DFT results

ZrKF5 (P-1, No. 2) / PBE0 / ΔHf: -3.72 eV/atom
RuBaGe (P4/nmm, No. 129) / r2SCAN meta-GGA / ΔHf: -0.51 eV/atom
MgZr4C3 (P63/mmc), no spin / r2SCAN meta-GGA / ΔHf: -0.79 eV/atom
CrNaGe2O6 (C2/c, No. 15) / r²SCAN+U / ΔHf: -2.09 eV/atom